Mn3FePt2Al6 (I4mm) | BEEF-vdW | net magnetic moment μ 0.4 Bohr magnetons per atom
Hf5MnSb2 (I4/mcm), (101) surface plane, 7.3 Å thin film | r²SCAN (remark: doubtful) | net magnetic moment μ 0.0 Bohr magnetons per atom
Fe2Pd8Sb (C2/m), (001) surface plane, 11.8 Å thin film | HSE06 | net magnetic moment μ 0.7 Bohr magnetons per atom
Mn2Ge (I4/mmm), (100) surface, 8.8 Å film | r²SCAN | net magnetic moment μ 2.5 Bohr magnetons per atom
Rb2ReCl6 (Fm-3m), (111) surface, 23.0 Å film | PBEsol (remark: not the ground state) | net magnetic moment μ 0.3 Bohr magnetons per atom
FrCrSe2 (R-3m), (11-20) surface plane, 7.7 Å thin film | HISS | net magnetic moment μ 0.8 Bohr magnetons per atom
Fe2CoPd3 (P4/mmm), (110) surface plane, 11.2 Å thin film | r²SCAN | net magnetic moment μ 1.6 Bohr magnetons per atom
Hf2MoO6 (C2/m) | vdW-DF-C09 | net magnetic moment μ 0.2 Bohr magnetons per atom
RuNi2Cu (R3m), (11-20) surface plane, 7.7 Å thin film | BLYP (remark: doubtful) | net magnetic moment μ 0.4 Bohr magnetons per atom
Nb3VTe8 (R-3m) | r2SCAN+D3(BJ) (remark: not the ground state) | net magnetic moment μ 0.2 Bohr magnetons per atom
MnRuNiAl (F-43m), (110) surface, 6.2 Å film | HSE06 | net magnetic moment μ 1.1 Bohr magnetons per atom
Co7Cu (Imm2), (100) surface plane, 3.7 Å thin film | r²SCAN | net magnetic moment μ 1.7 Bohr magnetons per atom
Nb4Cr2RuPd (Pm) | r²SCAN | net magnetic moment μ 0.4 Bohr magnetons per atom
Fe3CoNi (P4mm), (110) surface plane, 3.5 Å thin film | HISS | net magnetic moment μ 2.5 Bohr magnetons per atom
Ru4Co3Ir5 (C2) | r²SCAN | net magnetic moment μ 0.4 Bohr magnetons per atom
EuF3 (Pnma) | PBEsol | net magnetic moment μ 1.5 Bohr magnetons per atom